Calculated properties

The (0001) face of hexagonal TaCo3 (#194) (slab thickness = 4.1 Å) was studied in DFT-PBEsol, where its surface energy equals 2.8 J/m^2.
Within SCAN+rVV10, the (11-20) surface of CoNi2InSb (P-6m2) (4.1 Å film) is found to have a vacuum work function of 4.5 eV.
The (001) face of orthorhombic ScPdSi (#62) (slab thickness = 14.9 Å) was studied in DFT (r2SCAN), where its vacuum work function equals 3.3 eV.
The (100) face of tetragonal LaScTiIr2 (#119) (slab thickness = 8.5 Å) was studied in optB86b-vdW, where its density of states within about 0.2 eV of the Fermi energy equals 1.004 states/eV per atom.
Within r2SCAN+SOC, zinc at the niobium position in D022 NbAl3 (on 1 of 9 sublattice sites) is found to have a ΔE_sub of 3.2 eV.
Within r2SCAN+SOC, yttrium at the lanthanum position (next to 2 Si and 4 Te) in tetragonal La5SiTe4 (#87) (on 1 of 20 sublattice sites) (remark: doubtful: it includes the strain energy of another functional's geometry) is found to have a ΔE_sub of 0.5 eV.
Neutral indium on the gallium site (next to 3 As and 1 P) in monoclinic In3Ga2P2As3 (#8) (supercell size: 30 atoms, reference: pure elements) was studied in hybrid DFT (HSE06), where its formation enthalpy equals 0.3 eV.
Within MS-B86bl, monoclinic WMoNbC3 (#6) is found to have a V/N of 11 Å3/atom.
A (110) slab of Fe2PtAu (approximately 8 Å thick, with Ag on the outermost Au sites) was studied in v2-sregTM, where its vacuum work function equals 4.7 eV.
Within DFT-PBEsol, monoclinic CaCoS2O8 (#12) is found to have a calculated occupied-unoccupied gap of 0.356 eV.
Within DFT-PBEsol, monoclinic Sr2ScBiO6 (#14) (remark: doubtful) is found to have a m_h* (harmonic average over directions) of 1.446 m₀.
The (001) face of tetragonal Co3PtNi2 (#141) (slab thickness = 15.8 Å) was studied in DFT-PBEsol, where its magnetic moment equals 1.2 Bohr magnetons per atom.
Within DFT-PBEsol, potassium at the lanthanum position in monoclinic LaNi2O4 (#15) (on 1 of 4 sublattice sites) (remark: doubtful: it relaxed to a cell whose proportions differ from the given one's by over 8%) is found to have a ΔE_sub of 6.2 eV.
Within vdW-DF2, silicon at the aluminum position in fluorite-type AuAl2 (on 1 of 16 sublattice sites) is found to have a density of states within about 0.4 eV of the Fermi energy of 0.275 states/eV per atom.
The (010) face of orthorhombic V7Ru5 (#65) (slab thickness = 18.9 Å) was studied in DFT (r2SCAN), where its density of states within about 0.2 eV of the Fermi energy equals 0.875 states/eV per atom.
A neutral rubidium-site vacancy in rhombohedral RbK2Cu3As2 (#166) (supercell size: 32 atoms, reference: pure elements) was studied in AM05 (remark: doubtful: it includes the strain energy of another functional's geometry), where its formation enthalpy equals 1.4 eV.
Neutral palladium on the yttrium site (4-fold site) in tetragonal Y3Pd2 (#127) (supercell of 30 atoms, under palladium-rich conditions) was studied in DFT (r2SCAN), where its formation enthalpy equals -2.1 eV.
Within Stillinger-Weber (force field), triclinic Hg2Zn5Cd3S2Te8 (#1) is found to have an incompressibility of 57 GPa.
Rubidium at the barium position (site 2 of 2) in 9R-BaRuO3 (#166) (on 1 of 6 sublattice sites) was studied in PET-OMAD-S (machine-learned potential), where its ΔE_sub equals 2.7 eV.
Within HSEsol, the (010) face of orthorhombic CoNiB (#43) (slab thickness = 9.2 Å) is found to have a calculated energy gap of 0.0 eV.
Within DFT-PBEsol, indium at the magnesium position in tetragonal MgMoRh2 (#123) (on 1 of 8 sublattice sites) is found to have a ΔE_sub of -0.3 eV.
Au substituting for Pt (site 2 of 3) in Y2Pt4NiGa3 (C222) (1 in 12) was studied in SG4, where its density of states within about 0.4 eV of the Fermi energy equals 0.570 states/eV per atom.
Within DFT-PBEsol, the (11-20) surface of BaGeAs (P-6m2) (13.7 Å film) is found to have a calculated energy gap of 0.0 eV.
Within DFT (r2SCAN), neutral rhodium on the scandium site in cubic Sc2Rh6B (#225) (36 atoms per supercell) is found to have a mean radial displacement of the defect's first coordination shell (positive outward) of -0.068 Å and a displacement d_max of the most displaced host atom of 0.068 Å.
Within PET-OMAD-S (machine-learned potential), rhombohedral AlBiS2 (#166) is found to have an E_form of -0.8 eV atom⁻¹.
The (110) face of orthorhombic FePd3Cu (#63) (slab thickness = 7.6 Å) was studied in r2SCAN+rVV10, where its magnetic moment equals 0.9 Bohr magnetons per atom.
A (10-10) film of CaHgSn (about 8 Å thick, with Au for the outermost Hg) was studied in HISS+SOC (remark: doubtful), where its vacuum work function equals 4.7 eV.
Yttrium at the lanthanum position in tetragonal Ca3LaPd4 (#123) (on 1 of 4 sublattice sites) was studied in DFT (r2SCAN), where its ΔE_sub equals -0.3 eV.
Within HSE12, KCNSe (P21/c) is found to have a calculated energy gap of 5.0 eV.
HfNi6Sb (P4/mmm) was studied in WC, where its density of states within about 0.4 eV of the Fermi energy equals 0.542 states/eV per atom.
cubic TiNb15 (#221) was studied in DFT-PBEsol, where its density of states within about 0.4 eV of the Fermi energy equals 1.456 states/eV per atom.
The (0001) face of rhombohedral Ir3Al4 (#166) (slab thickness = 13.5 Å) was studied in DFT (r2SCAN), where its vacuum work function equals 4.6 eV.